Calculated properties

crystal  space group  method  result
Rb2CeInBr6  P21/c  r²SCAN+U  atomic volume 39.6 Å³ per atom
HfVMn  Imma  DFT-r2SCAN  bulk modulus B0 114 GPa
Tm3Mn3Ga2Si  P-62m  DFT-r2SCAN  Vzz(Mn) -3.00 ×10²¹ V/m²; electric field gradient asymmetry η at the manganese nucleus 0.91; absolute value of eQV_zz/h at the manganese nucleus 24.0 MHz; highest NQR transition frequency for Mn 6.44 MHz; Vzz(Ga) 2.66 ×10²¹ V/m²; electric field gradient asymmetry η at the gallium nucleus 0.66
ScNiRu2C  P4/mmm  DFT-r2SCAN  plasma energy 3.07 eV; vF,rms 4.30 ×10⁵ m/s; ρλ 24.3 ×10⁻¹⁶ Ω m²; minimum plasma frequency 1.81 eV; highest plasma frequency ωp in any direction 3.53 eV; figure of merit ρλ along the optimal transport axis 18.7 ×10⁻¹⁶ Ω m²
WRu5Si4  P4/mmm  DFT-r2SCAN  plasma energy 5.31 eV; vF,rms 7.30 ×10⁵ m/s; ρλ 13.6 ×10⁻¹⁶ Ω m²; minimum plasma frequency 3.51 eV; highest plasma frequency ωp in any direction 6.01 eV; figure of merit ρλ along the optimal transport axis 10.6 ×10⁻¹⁶ Ω m²
LaMg9Pd2  I41/amd  DFT-r2SCAN  Vzz(La) -3.04 ×10²¹ V/m²; electric field gradient asymmetry η at the lanthanum nucleus 0.00; absolute value of eQV_zz/h at the lanthanum nucleus 15.1 MHz; highest NQR transition frequency for La 3.24 MHz; Vzz(Pd) -2.12 ×10²¹ V/m²; electric field gradient asymmetry η at the palladium nucleus 0.11
CsRb2AgS2  Pnnm  r²SCAN+rVV10  per-atom electron population of the occupied S(3p) states 5.3; centroid of the occupied S 3p PDOS (E_VBM = 0) -0.86 eV
BaYS2F  P4/mmm  r²SCAN+rVV10  mean Bader basin volume V_Bader of Ba 28.4 Å^3; mean Bader basin volume V_Bader of Y 13.1 Å^3; mean Bader basin volume V_Bader of S 32.8 Å^3; mean Bader basin volume V_Bader of F 15.7 Å^3